| Crystal | Symmetry | Method | Remark | Highest optical phonon frequency at Γ [1/cm] |
|---|---|---|---|---|
| CoNi5Pd | No. 160 | EAM (force field) | without LO-TO splitting | 308 |
| Ir3Ta | No. 166 | SevenNet-0 (machine-learned potential) | without LO-TO splitting | 160 |
| Cu2GeHgSSe3 | No. 8 | PBEsol | without LO-TO splitting | 331 |
| Ba3In7Mg2 | No. 166 | PET-OMat-S (machine-learned potential) | without LO-TO splitting | 231 |
| AuBa2Cu | No. 160 | SevenNet-0 (machine-learned potential) | without LO-TO splitting | 94 |
| CaCu3Mg3 | No. 176 | PBEsol | without LO-TO splitting | 276 |
| SnV5 | No. 65 | PET-OMAD-S (machine-learned potential) | without LO-TO splitting | 322 |
| Pd3Cu2 | P4/mmm | SevenNet-0 (machine-learned potential) | without LO-TO splitting | 202 |
| Cd4ZnSTe4 | Imm2 | PBEsol | without LO-TO splitting | 240 |
| BaF6V2 | No. 162 | SevenNet-l3i5 (machine-learned potential) | not the ground state; without LO-TO splitting | 388 |
| CdK2S4Sn | No. 5 | PBEsol | without LO-TO splitting | 345 |
| RhRu5Ta6 | No. 12 | PET-OMAD-S (machine-learned potential) | without LO-TO splitting | 235 |